First-principles data

one W atom adsorbed on free-standing monolayer h-BN with a six-atom (one-ring) hole whose 6 rim atoms are each capped by one H | rev-vdW-DF2 on r²SCAN+rVV10 geometries (remark: not checked against measurements; the top is a crossing of two electronic states; a trap on the path costs more to leave; assumes that the spin changes freely) | barrier to cross the sheet from its landing position 0.07 eV
a free-standing (100) film of 7 cation layers cut from monoclinic (P21/c) HfO2, bare | r²SCAN+rVV10 (remark: not checked against measurements) | cation interlayer distance d_1,2, counted from the higher-vacuum-level face 2.188 Å | cation interlayer distance d_2,3, counted from the higher-vacuum-level face 2.785 Å | cation interlayer distance d_3,4, counted from the higher-vacuum-level face 2.234 Å | cation interlayer distance d_4,5, counted from the higher-vacuum-level face 2.781 Å | cation interlayer distance d_5,6, counted from the higher-vacuum-level face 2.206 Å | cation interlayer distance d_6,7, counted from the higher-vacuum-level face 2.733 Å
the gas-phase reaction Ag(NEtMe) → Ag + NEtMe | a collision-limit estimate on ωB97M(2)//PBE0-D3(BJ) (remark: not checked against measurements) | log10 of an upper bound on the high-pressure rate constant in s⁻¹ at 200 °C 2.6 | log10 of an upper bound on the high-pressure rate constant in s⁻¹ at 300 °C 5.0 | log10 of an upper bound on the high-pressure rate constant in s⁻¹ at 400 °C 6.6
Al interstitial in a-ZnSnO3, Fermi level in the centre of the gap | HSE06 on r²SCAN geometries (remark: not checked against measurements; a learned potential made the glass) | stable charge state q 3 e
CH3NCNCH3 adsorbed on Cl-precovered (5.4 nm⁻²) Si-terminated CoSi2(111), 1.12 nm² surface supercell | RPBE//rev-vdW-DF2 (remark: the same calculation in rev-vdW-DF2 missed its lab check on clean surfaces; the surface itself rearranges; the layer has a lower arrangement that the search missed) | adsorption energy, with more negative values meaning stronger binding -2.02 eV | E_ads − E_ads(clean surface), positive if weaker -0.72 eV
Gd-Ta co-doped m-HfO2 (P21/c), 12.5 cat% Gd and 12.5 cat% Ta, fully relaxed Hf24Gd4Ta4O64 supercell, one special quasi-random structure | r²SCAN+rVV10 | volumetric mass density 9.951 g/cc | effective polar-mode frequency 331 cm⁻¹
layer of atomic F on the Ru(0001) surface, 10.5 F/nm² | rev-vdW-DF2 (remark: this method missed its lab check on pure metals) | mean adsorption energy per F atom (F taken from gaseous HF minus ½ H2, negative if exothermic) -0.29 eV
amorphous SiO2 surface with an OH density of 4.1 nm⁻², reaction O-H* + Si(OMe)4 → O-Si(OMe)3* + MeOH (first ligand exchange), surface cell area 1.45 nm² | r²SCAN+rVV10 (remark: one patch of a glass that a learned potential made) | Bader atomic charge Q(Si) of the reacting atom in the transition-state structure 3.32 e
amorphous InGaZnO4 generated with a cooling rate of 270 K/ps, O atom (bonded to 2 Ga and 2 Zn; 3.20 Å from the defect) at an O vacancy holding two H (charge 0; as two H on metals; the missing O was bonded to 1 In, 1 Ga and 2 Zn; nearest metals Ga at 1.8 Å, Zn at 2.0 Å, In at 2.2 Å, Zn at 2.3 Å and In at 3.6 Å) | DFT (r2SCAN) (remark: not checked against measurements; a learned potential made the glass; with the core hole its sign may differ) | O 1s binding energy shift in the initial-state approximation, relative to the O mean in the pristine film 0.23 eV | O 1s BE shift (initial state only, same atom, defective minus pristine) -0.01 eV
amorphous SiOCN containing 11 atomic percent hydrogen (modeled as Si40O40N18C10H14), one Xe atom | transition-state theory on r²SCAN on r²SCAN+rVV10 geometries (remark: not checked against measurements; the glass is a bond-switching model; may hold only below about 10^4 Pa; uncertain by an order of magnitude or more; a real film may be far more permeable) | median log10 gas permeability over 5 cells (mol·m⁻¹·s⁻¹·Pa⁻¹, dilute limit, 25 °C) -62.0
bulk GaN (P63mc) in which zinc occupies 6.25% of the gallium positions (impurity density 2.7×10²¹ cm⁻³), periodically doped with neutral impurities, r2SCAN cell parameters from before doping, excluding SOC | LAK on r²SCAN geometries (remark: not checked against measurements) | doping-induced energy shift of the lowest VBM sublevel, minority spin -0.248 eV | host VBM character of the lowest VBM-derived minority-spin level 31 % | energy shift on doping of the second-lowest component of the split valence band maximum in the minority-spin channel 0.358 eV | host VBM character of the second-lowest VBM-derived minority-spin level 65 %
clean (111) surface of iridium, Ti atom (in Cl2Ti; bonded to 2 Cl, and to 4 Ir of the surface) of the adsorbed product of the step TiCl3* → TiCl2* + Cl* (earlier: TiCl4 dissociates at its bond to Cl), 0.98 nm⁻² coverage | r²SCAN+rVV10 (remark: the product may have lower forms) | smallest bonded Ti–Cl distance 2.22 Å | maximum Ti–Cl bond length 2.31 Å | d_min(Ti_ads–Ir_surf) 2.40 Å | maximum Ti–Ir bond distance to the substrate 3.20 Å | perpendicular height above the outermost heavy atom of the adsorbate-free substrate 2.0 Å